First-principles data

Task: estimate the transition-state theory on HSE06-D3(BJ)//r2SCAN+rVV10 result for the reaction O-[C3H9Si]* + HfCl4 → O-HfCl3* + [C3H9Si]Cl at a full inhibitor layer of (dimethylamino)trimethylsilane (bound by SiMe3(NMe2) + H* → SiC3H9* + C2H7N; 2.5 per nm²), less one molecule per cell, on NH2/OH/NH-terminated amorphous Si2N2O (1.7, 3.4 and 3.4 groups/nm², respectively) (lateral cell area 1.18 nm², under 10 Pa of gas) (remark: not checked against measurements; its edge-sharing tetrahedra may be unusually reactive; one patch of a glass that a learned potential made; the slab has a lower form; with estimated vibrations).
Answer: log10 of the net turnover frequency in s⁻¹ at 150 °C, neglecting competing reactions -7.9, log10 of the net turnover frequency in s⁻¹ at 250 °C, neglecting competing reactions -6.4 and log10 of the net turnover frequency in s⁻¹ at 350 °C, neglecting competing reactions -5.6

Q: What does PBEsol ΔSCF on r2SCAN+rVV10 geometries give for an Al atom (bonded to O and 2 C, and to O of the surface) of intact adsorbed AlMe2(OiPr) on hydroxylated α-Al2O3(0001), with 15.3 bridging OH per nm² (coverage 0.73 per nm²) (remark: its lab check passed, but had no case like this)?
A: The Al 2p3/2 binding energy shift relative to the substrate peak is -0.15 eV.

Q: What does optB86b-vdW on r2SCAN geometries give for migration of the ruthenium interstitial in hexagonal vanadium nitride (VN) in No. 187 (remark: not checked against measurements)?
A: The energy of the true interstitial relative to the lowest-energy configuration, in which it occupies a host site is 0.69 eV.

Task: estimate the HSE06 on r2SCAN geometries result for an O atom (bonded to 3 In and 1 Zn at 2.00 to 2.41 Å) in amorphous mixed oxide of indium, gallium and zinc in the atomic proportions 10:1:1 (pristine, quenched model 3) (remark: such values missed their lab check; a learned potential made the glass; the sign means little, as η is near 1).
Answer: C_Q(¹⁷O) -1.42 MHz

Task: estimate the LAK on r2SCAN geometries result for an O atom (bonded to 2 In and 2 Zn; 3.80 Å from the defect) at an O vacancy holding two H (charge +2; as one H on metal and a hydroxyl; the missing O was bonded to 1 In and 3 Zn; nearest metals Zn at 2.0 Å, Zn at 2.3 Å, Zn at 2.4 Å, In at 2.4 Å and Zn at 3.2 Å) in indium zinc oxide (amorphous, 1 In per 3 Zn) (remark: such values missed their lab check; a learned potential made the glass).
Answer: C_Q(¹⁷O) -2.09 MHz

Task: estimate the HSE06 on r2SCAN+rVV10 geometries result for CaTiO3 perovskite (2 Nb_Ti + 1 Ca vacancy per 8 f.u.) (lowest in energy of the arrangements tried, cell shape and volume relaxed, space group P1) (remark: not checked against measurements).
Answer: calculated band-gap energy 3.85 eV

Task: estimate the PBEsol ΔSCF on r2SCAN geometries result for sulfur on the oxygen site paired with interstitial fluorine in baddeleyite-type hafnium oxide (charge -1, on the O site with 3 Hf at 2.04 to 2.14 Å, atom: F with 3 Hf at 2.14 to 2.55 Å, 5 O at 2.26 to 2.58 Å and 1 S at 2.61 Å, part of the defect) (remark: such values missed their lab check, which had only other elements).
Answer: F 1s core-level binding energy shift relative to substitutional F on the O site in charge state +1 -2.13 eV

Q: What does r2SCAN + SOC give for CaIr3Si7 in R-3c (r2SCAN structure)?
A: The Sharvin conductance per unit area through the (0001) plane is 0.162 ×10¹⁵ S/m², the Sharvin conductance per unit area through the (10-10) plane is 0.237 ×10¹⁵ S/m², the Sharvin conductance per unit area through the (11-20) plane is 0.240 ×10¹⁵ S/m² and the Sharvin conductance per unit area through the (10-11) plane is 0.228 ×10¹⁵ S/m².

Q: What does PBE0-D3(BJ)//ωB97X-D3(BJ) give for the gas-phase ion-pair formation e⁻ + InMe(nBu) → In(nBu)⁺ + CH3⁻ + e⁻ (remark: not checked against measurements)?
A: The thermochemical threshold Eth(0 K) is 7.96 eV.

Task: estimate the r2SCAN on r2SCAN+rVV10 geometries result for one Cl2 molecule in densified amorphous SiO2 (at one cell's lowest site, centred 2.48 Å from the nearest atom of the undisturbed glass, closest contact Cl to O 2.78 Å) (remark: not checked against measurements; the glass is a bond-switching model; for the intact gas, which may also react with the glass).
Answer: binding energy of the dissolved species in the host (free gas as zero, negative if bound) 0.74 eV

Task: estimate the hybrid DFT (HSE06) result for B20 AlPt in No. 198 (at the r2SCAN equilibrium geometry).
Answer: Fermi velocity averaged over the Fermi surface 7.01 ×10⁵ m/s

Q: What does DD-r2SCAN give for S on C's site in 4H-SiC in P63mc (on the hexagonal site of C, net spin 0 μB at charge +2 and 1 μB at charge +1) (remark: from an extrapolated curve; such barriers missed their lab check, and real ones can be far lower)?
A: The classical activation energy for electron capture at charge +2, from the CC diagram is 0.13 eV, the activation barrier for capture of an electron at charge +2, Marcus model is 0.02 eV and the ΔEb for h⁺ capture (Marcus), initial charge state +1 is 1.85 eV.

Q: What does LDA on PBEsol geometries give for a random distribution of aluminum vacancies in cubic ruthenium aluminide (RuAl) in No. 221 (concentration 12% on the aluminum sublattice, 6.1 per 100 sites overall) (remark: run without spin, though such a defect may be magnetic)?
A: The electronic density of states at the Fermi energy, N(EF) is 0.87 states/(eV atom).

Q: What does rev-vdW-DF2 give for the reaction SiH2CH2CHCH2* → CH2CHCH2* + SiH2* on Co/Si-terminated CoSi(100) (remark: not checked against measurements)?
A: The reaction energy for separately adsorbed reactants and products is 0.34 eV.

Q: What does HSE06 on r2SCAN geometries give for an O atom (bonded to 3 Ga and 1 Zn; 3.32 Å from the defect) at an O vacancy (charge 0; the missing O was bonded to 3 Ga; nearest metals Ga at 1.4 Å, Ga at 1.6 Å, Ga at 3.3 Å, Zn at 3.3 Å and Zn at 3.3 Å) in amorphous mixed oxide of indium, gallium and zinc in the atomic proportions 1:3:2 (remark: such values missed their lab check; a learned potential made the glass)?
A: The C_Q(¹⁷O) is -3.31 MHz.

Task: estimate the r2SCAN + transition-state theory with r2SCAN vibrations result for IrSi in Pnma (0.2 at.% excess Ir) (remark: this method missed its lab check on diffusion in compounds; the perfect crystal would probably distort at 0 K; a lower path may exist; the crystal distorts easily, so it may depend on the cell; may not be converged with the cell's size).
Answer: Ea of the formula-unit net-transport diffusivity (not tracer) at 300 °C, ∥ a 2.48 eV, log10 of the mass-transport (not tracer) diffusion coefficient of whole formula units in cm²/s at 100 °C along the a axis -39.1, log10 of the mass-transport (not tracer) diffusion coefficient of whole formula units in cm²/s at 300 °C along the a axis -27.4, log10 of the mass-transport (not tracer) diffusion coefficient of whole formula units in cm²/s at 400 °C along the a axis -24.2, frequency factor D0 for net diffusion of complete formula units along [100], not tracer diffusion 2e-06 cm²/s and activation volume for net-transport (non-tracer) diffusion of whole formula units along the a axis 0.78 atomic volumes

Q: What does BEEF-vdW on rev-vdW-DF2 geometries give for an ordered monolayer of the thiol C8H18S (R-SH → RS* + ½ H2, R = octyl) on bare (111)-oriented iridium surface (molecules packed at 5.24 per nm², 1 to a cell) (remark: not checked against measurements)?
A: The surface work function prior to functionalisation is 5.72 eV.

Task: estimate the transition-state theory on HSE06-D3(BJ)//r2SCAN+rVV10 with a CCSD(T) cluster correction result for the etch step (*Si)(*SiH)2SiH + HF(g) → (*Si)(*SiH)SiHF + *SiH2 (HF breaking the Si-Si chain bond) on slab of Si(110) whose top-layer atoms are each capped with one H (A_cell = 1.25 nm²) (remark: r2SCAN+rVV10 missed its lab check on barriers).
Answer: log10 of the reaction rate per free site in s⁻¹ from the gas phase at 1 Torr and 25 °C -31.6, log10 of the reaction rate per free site in s⁻¹ from the gas phase at 1 Torr and 250 °C -16.6 and log10 of the reaction rate per free site in s⁻¹ from the gas phase at 1 Torr and 600 °C -8.4

Q: What does LAK on r2SCAN geometries give for a hydroxyl's O at interstitial H (charge -1; with two electrons trapped on metals) in indium zinc oxide (amorphous, 1 In per 5 Zn) (remark: such values missed their lab check; a learned potential made the glass; most sites may ionize in a larger cell; some sites include a lasting rearrangement of the glass; most sites are probably less stable than at charge +1)?
A: The site-averaged magnitude of C_Q for ¹⁷O (8 sites) is 5.42 MHz, the smallest magnitude of C_Q = e²qQ/h for ¹⁷O among 8 sites is 3.31 MHz, the highest absolute value of C_Q(¹⁷O) across 8 sites is 7.35 MHz, the standard deviation (1σ) of the magnitude of the ¹⁷O quadrupolar coupling constant C_Q over 8 sites is 1.47 MHz, the mean absolute ¹⁷O NQCC (C_Q) for the 3 sites with a first coordination shell of 1 In and 2 Zn is 5.46 MHz and the size of the quadrupole coupling C_Q of ¹⁷O (mean over the 3 sites where it's bonded to 3 Zn) is 4.61 MHz.

Task: estimate the DFT (r2SCAN) result for polar orthorhombic (Pca21) HfO2 with Y on 12.5% of the cation sites and Ta on 12.5% of the cation sites (stress-free, one SQS (Hf24Y4Ta4O64), homogeneous switching, polar layers become spacers and spacers become polar) (remark: not checked against measurements).
Answer: energy difference between the reversed and initial states at fixed dopant positions -7.2 meV per formula unit and spontaneous polarisation along c, taken as half the switched charge 50.4 μC cm⁻²

Q: What does r2SCAN+rVV10 on rescaled rev-vdW-DF2 geometries give for Ag_Co in CoAl(110) (Al/Co-terminated, site depth 0.2 Å) (remark: the same calculation in rev-vdW-DF2 missed its lab check on pure metals; the slab may have a lower magnetic state)?
A: The substitution energy ΔE_sub (Ag source: solid Ag, Co sink: bulk ferromagnetic Co) is 0.00 eV and the segregation energy ΔE_seg referenced to a like site 4.1 Å beneath the surface (negative values favour this site) is -2.12 eV.

Task: estimate the harmonic transition-state theory on RPBE//rev-vdW-DF2 result for the surface step SiCl2N(CH3)2(ads) → N(CH3)2(ads) + SiCl2(ads) on CsCl-structured RuSi(110) with mixed Ru/Si termination.
Answer: log10 kf(200 °C) in s⁻¹ 5.2, log10 kf(300 °C) in s⁻¹ 6.7, log10 kf(400 °C) in s⁻¹ 7.8 and log10(k_rev/s⁻¹) at 300 °C, per site at unit coverages 10.6

Q: What does ωB97M-V/SMD//B3LYP-D4 give for the aqueous oxidation of the Si-Si bond of Si(OSiH3)(SiH3)(OH)-SiH3 (a cluster model of silicon with oxygen) by H2O2 (with 3 extra water molecules treated explicitly, 1 mol L⁻¹ etchant, oxidation via a multistep mechanism) (remark: this method missed its lab check)?
A: The relative Gibbs energy of the pre-reactive complex (25 °C, separated reactants as zero) is 24.9 kJ/mol, the free energy of TS1 with respect to the isolated reactants at 25 °C (Si–O formation with 3 H transfers) is 75.8 kJ/mol, the Gibbs free energy of the intermediate (adduct) relative to the separated reactants at 25 °C is 66.6 kJ/mol, the ΔG‡ of TS2 measured from the separated reactants at 25 °C (Si–O formation with Si–Si and O–O scission and 3 H transfers) is 96.1 kJ/mol and the Gibbs free energy of the product complex relative to the separated reactants at 25 °C is -527.6 kJ/mol.

Task: estimate the scalar-relativistic CCSD(T) result for an isolated system of one neutral fluorine atom and one neutral barium atom (lowest-energy electronic solution found, classical scattering integral over the repulsive part of the pair potential, energy as ECM) (remark: not checked against measurements).
Answer: transport cross section at 100 eV 3.23 Å² and transport cross section at 300 eV 2.03 Å²